Computed values

According to HSE06 ΔSCF on r²SCAN+rVV10 geometries, a surface O atom (bonded to 2 Hf, and to Hf of the adsorbate; 0.6 Å below the adsorbate-free surface's top heavy atom; one of 2 alike) beside the adsorbed product of the step O-H* + Hf(NEtMe)4 → O-Hf(NEtMe)3* + HNEtMe on (001)-oriented monoclinic HfO₂ after surface hydroxylation (7.6 × 10¹⁴ OH/cm² in bridging sites) (0.95 nm⁻² coverage) (remark: its lab check passed, but had no case like this; the product may have lower forms) has an O 1s core-electron binding energy (CEBE) from the adsorbate-free substrate's vacuum level on a scale anchored to one measured line of 534.84 eV and an O 1s binding energy shift relative to the substrate peak of -0.47 eV.

At the rev-vdW-DF2 level, the reaction of gaseous TiCl₄ with 8 SiHCl₃(g) to give solid TiSi₂, 4 SiCl₄(g), 2 SiCl₂(g) and 8 HCl(g) (remark: this method missed its lab check, putting depositions too far uphill) shows a reaction energy (electronic) of 9.05 eV, a ΔG_rxn (200 °C, each gas at 1 bar) of 5.89 eV, a ΔG_rxn (300 °C, each gas at 1 bar) of 5.28 eV and a ΔG_rxn (400 °C, each gas at 1 bar) of 4.68 eV.